Crystal, Symmetry, Case, Method, Result
SrCaZrPbO6, R3, +1.6% uniaxial strain along [1-100], HSE06, calculated band-gap energy 3.83 eV
Ta7Mo, "Cmmm, No. 65", -, PET-OMat-S (machine-learned potential), VRH shear modulus G 39.67 GPa; Hill Young's modulus EH 111.3 GPa; isotropic Poisson ratio (VRH) 0.403; longitudinal wave velocity of the polycrystalline aggregate 3.927 km s⁻¹; shear sound speed (polycrystalline) 1.585 km s⁻¹; θD from elastic constants 204.2 K